With LAK on r²SCAN geometries, we obtain for an O atom (bonded to 3 In and 1 Ga; 3.29 Å from the defect) at interstitial H (charge +1; as a hydroxyl; nearest metals In at 2.5 Å, In at 2.6 Å, Ga at 2.9 Å, In at 3.2 Å and In at 3.5 Å) in amorphous InGaZnO4 of low density (5.53 g/cm³) (remark: such values missed their lab check; a learned potential made the glass) a ¹⁷O QCC (C_Q) of 2.73 MHz.
With HISS, we obtain for H_i near the a-HfO₂/1L-WSe₂ interface (host a-HfO₂, depth from interface 1: 5.3 Å, bonded neighbors: 1 O at q = +1, 3 Hf at q = -1) (remark: one site in one model; its depth differs with its charge; the same calculation in HSE06 missed its lab check) an effective U for charge state 0 of -3.57 eV.
Calculations on the Nᵢ defect in V₂AlC (vanadium aluminum carbide) (P6₃/mmc, no. 194) (most stable position, N coordination: 3 Al + 2 V, N source: N₂(g)) with PBEsol on rescaled r²SCAN geometries (remark: not checked against measurements) yield an energy of solution ΔE_sol (ZPE not included) of -0.82 eV and a ΔE_sol (with r2SCAN ZPE correction) of -0.78 eV.
With PBEsol on r²SCAN geometries, we obtain for substitutional sodium on an zirconium site in a-ZrB₂ (mean of the per-site values) (remark: not checked against measurements; a learned potential made the glass) an E_sub with μ_Na and μ_Zr set to the bulk elements of 3.17 eV.
With transition-state theory with Eckart tunneling on PBE0-D3(BJ)//ωB97X-D3(BJ), we obtain for the gas-phase silylation In(CH3)3 + Si2Cl6 → In(SiCl3)(CH3)2 + SiCl3CH3 (remark: not checked against measurements; a lower saddle may exist) a log10(k∞/cm³ molecule⁻¹ s⁻¹) at 100 °C of -28.6, a log10(k∞/cm³ molecule⁻¹ s⁻¹) at 200 °C of -26.0, a log10(k∞/cm³ molecule⁻¹ s⁻¹) at 300 °C of -24.2 and a log10(k∞/cm³ molecule⁻¹ s⁻¹) at 400 °C of -23.0.
With PBE0-D3(BJ)//ωB97X-D3(BJ), we obtain for the pre-reaction complex of the gas-phase protolysis MoBr₄ + HN(CH₃)₂ → Mo(N(CH₃)₂)Br₃ + HBr (multiplicity = 3) (remark: not checked against measurements) a H_rel (298 K, separated reactants as zero) of -110.7 kJ/mol.
Calculations on K on Si's site in TiSi2 (Cmcm) (the lowest of the inequivalent sites, rich limits set by the pure elements or spontaneous vacancies, ignoring other compounds) with PBEsol on r²SCAN geometries (remark: not checked against measurements) yield a solution energy of K under Ti-rich conditions, relative to bulk K of 4.49 eV and a solution energy of K under Si-rich conditions, relative to bulk K of 5.50 eV.
With ωB97M-V/SMD//B3LYP-D4, we obtain for the silicon nitride cluster model Si(NH₂)F₂-N(SiH₃)₂ in the second intermediate state of its Si–N bond-breaking reaction with aqueous H₂F₃⁻ (3 further explicit waters, etchant at 1 mol/L, associative path; at this point: adduct) a Wiberg bond index (WBI) for the Si-N bond to the departing group of 0.77, an intrinsic atomic orbital partial charge on the central silicon atom of 1.95 e and an IAO partial charge of the leaving nitrogen atom of -1.32 e.
Calculations on O interstitial at the Sb-core 30° Shockley partial dislocation in GaSb (gallium antimonide) (F4̄3m, no. 216) (Burgers vector 1/6⟨112⟩, line along ⟨110⟩, glide plane (111), core structure: glide set, with its core atoms paired along the line, one defect per 17.3 Å of line) with dielectric-dependent r²SCAN hybrid on r²SCAN geometries (remark: the same calculation in r2SCAN missed its lab check in Si; an electronic state is unsure) yield a binding energy to the dislocation in charge state 0 (positive = attractive) of 0.62 eV.
Calculations on Al on Hf's site in HfZrO4 (Pc) (net spin 2 μB at charge +1 and 1 μB at charge 0) with DD-r²SCAN (remark: the same atoms are lower as another defect; the host itself traps this carrier about as well) yield a (+/0) charge transition level above the VBM of 0.90 eV and a (+/0) charge transition level below the CBM of 5.43 eV.
Calculations on a V_N-O_N pair in beta-silicon nitride (3-fold Si-coordinated N site (mean distance 1.73 Å) and 3-fold Si-coordinated N site (mean distance 1.74 Å), total magnetic moment 0 μB for q = 0 and 1 μB for q = -1, metastable configuration for q = -1) with r2SCAN (remark: such barriers missed their lab check, and real ones can be far lower) yield a Marcus barrier for electron capture in charge state 0 of 0.01 eV and a Marcus barrier for valence-band hole capture by the -1 charge state of 2.29 eV.
Calculations on oxygen-vacancy–hydrogen complex near the interface of an amorphous HfO₂ film on amorphous SiO₂ (2.0 Å deep in a-HfO₂, measured from interface 1) with r2SCAN (remark: one site in one model; a nearby site is lower; a lower state of another sort isn't counted; not checked against measurements) yield an energy released on binding a free H atom, with the defect in charge state +1 both before and after of 3.89 eV.
Calculations on Zn on Si's site next to interstitial Cr in diamond cubic Si (Fd-3m) (charge -1, spin 5/2, about C3v symmetry, nucleus: Si with 4 Si at 2.32 to 2.41 Å and 1 Cr at 2.51 Å, 2.51 Å from the atom with the most spin, mean of 3 alike) with HSE06 yield a N↑ − N↓ in the atom's Voronoi cell of 0.089 electrons, a l = 0 projected spin population in the atom's PAW sphere of -0.005 electrons, a p-projected spin magnetization within the atom's PAW sphere of 0.013 electrons and an atomic d spin population ρd (PAW sphere) of 0.011 electrons.
Calculations on BH₃* → BH₂* + H* on Ru(0001) precovered with 23.6 B/nm² (supercell area of 1.02 nm²) with harmonic transition-state theory on optB88-vdW//rev-vdW-DF2 (remark: the same calculation in rev-vdW-DF2 missed its lab check on clean surfaces' barriers; the surface itself rearranges; the layer rearranges into a lower form than its reference; the layer has a lower arrangement that the search missed; the saddle has no imaginary mode on a rigid slab; counts from the reactant's rearranged layer; the top may be too high, as its layer is in a higher form than the reactant's; the search may have missed a lower arrangement of the layer) yield a log10(kf/s⁻¹) at 200 °C of 9.9, a log10(kf/s⁻¹) at 300 °C of 10.4 and a log10(kf/s⁻¹) at 400 °C of 10.7.
With r2SCAN, we obtain for an O atom (bonded to 2 In and 2 Ga; 3.44 Å from the defect) at interstitial H (charge -1; as a hydroxyl; nearest metals Ga at 2.4 Å, In at 2.7 Å, Ga at 2.8 Å, Ga at 3.1 Å and Ga at 3.2 Å) in indium gallium oxide (amorphous, 1 In per 2 Ga) (remark: not checked against measurements; a learned potential made the glass; metals trap two of the electrons, and in HSE06 such forms are almost never as stable as charge +1; includes a lasting rearrangement of the glass; without the cell's charged background, about 0.2 eV higher per unit of positive charge; with the core hole its sign may differ) an O 1s binding energy shift in the initial-state approximation, relative to the O mean in the pristine film of 0.45 eV and a ΔEB(O 1s, initial state) with respect to the same site in the defect-free cell of 0.41 eV.
Calculations on the Zr_Zn defect in sphalerite (zinc sulfide) with HSE06 (remark: less sure for a partly filled d or f shell; the host's gap may be too narrow) yield a (2+/+) charge transition level above the VBM of 1.70 eV, a (2+/+) charge transition level below the CBM of 1.67 eV, a (+/0) charge transition level above the VBM of 2.71 eV and a (+/0) charge transition level below the CBM of 0.67 eV.
Calculations on an H atom (neighbours Zn at 1.61 Å (which has 3 O), Zn at 1.73 Å (3 O); nearest O at 2.54 and 2.71 Å) at an O vacancy holding one H (charge +1; as H on metal; the missing O was bonded to 1 In and 3 Zn; nearest metals Zn at 2.1 Å, Zn at 2.2 Å, Zn at 2.4 Å, In at 2.4 Å and Zn at 3.1 Å) in indium zinc oxide (amorphous, 1 In per 5 Zn) with HSE06 on r²SCAN geometries (remark: such values missed their lab check, which had only other elements; a learned potential made the glass) yield a ²H quadrupole coupling C_Q (eQV_zz/h) of 0.062 MHz and an asymmetry ηQ of the quadrupole coupling tensor of 0.55.
With ωB97X-D3(BJ), we obtain for the gas-phase protolysis Sc(Me-amd)Cp2 + HCOOH → Sc(Me-amd)(HCOO)Cp + CpH (Me-amd: N,N'-dimethylacetamidinate) a Sc–O internuclear separation for the new bond in the first-listed product of 2.19 Å, a Mayer bond order (MBO) of the newly formed Sc–O bond in the first product of 0.98, a Sc Hirshfeld charge (first product) of 0.50 e, a newly formed H–C bond distance in product 2 of 1.11 Å and a Mayer bond order between the newly bonded H and C atoms in the second product of 0.92.
With RPBE//rev-vdW-DF2, we obtain for the elementary step SiFI₂* → SiI₂* + F* at the Co/Si-terminated (110) surface of CoSi₂ (remark: not checked against measurements; an adsorbate has partly split) a surface reaction energy ΔE, each adsorbate in its own cell of 0.27 eV.
With RPBE//rev-vdW-DF2, we obtain for the reaction SiH2I2* → SiH2I* + I* on Si-terminated tetragonal MoSi2(112) precovered with 5.6 I per nm² (1.24 nm² cell) (remark: the barrier may be far too high, as the path may not begin at the reactant's lowest pose; the surface itself rearranges; the layer rearranges into a higher form than its reference, and a lower one may exist; the search may have missed a lower arrangement of the layer) an Ea,app (from the gas-phase reactant) of 2.70 eV.
With HSE06, we obtain for a regular Si-Si bond with added H and OH near the interface of SiO2 on Si(001) (model 3) (1.6 angstroms inside the silicon from interface 1) (remark: one site in one model; its depth differs with its charge) a net spin moment of the cell at charge +2 of 0.00 μB.
With PBEsol, we obtain for the band of the antisymmetric N-C stretch of CH3 bonded to N (3 modes per cell) at the reacting site after the step O-H* + Hf(NMe2)4 → O-Hf(NMe2)3* + HNMe2 on hydroxylated MgO(111), with 13.1 bridging OH per nm² (0.9 nm² surface cell) (remark: not checked against measurements; the product may have lower forms) an integrated IR absorption intensity per cell, polarised along the surface normal of 10 km/mol.
Calculations on one impact of a neutral 50 eV Ar atom on a-SiO₂ with 2.1 OSiMe3 nm⁻² and 2.1 OH nm⁻² (normal incidence, aim point 0.1 Å from the highest-lying Si, line–atom distances 1.55 Å (H, 1.8 Å above top) and 1.67 Å (H, 1.9 Å above top), 0 K slab) with r²SCAN+rVV10 on r²SCAN geometries (remark: not checked against measurements; a longer run might end differently; one trajectory, not a mean; a learned potential made the glass) yield a net energy change of the relaxed slab plus any departed species at rest, relative to the pristine slab and the free projectile of 3.86 eV.
Calculations on gas-phase abstraction from B(CH₃)₃ by atomic fluorine to form B(CH₂)(CH₃)₂ and HF with ωB97M-V//ωB97X-D3(BJ) yield a 298 K reaction enthalpy of -159.9 kJ/mol, a ΔG_rxn (100 °C, 1 bar) of -168.9 kJ/mol, a ΔG_rxn (200 °C, 1 bar) of -172.0 kJ/mol, a ΔG_rxn (300 °C, 1 bar) of -175.1 kJ/mol and a ΔG_rxn (400 °C, 1 bar) of -178.4 kJ/mol.